crystal, symmetry, functional, bulk modulus B0 [GPa]
monoclinic Bi4CsK4, C2/m, r²SCAN+rVV10, 14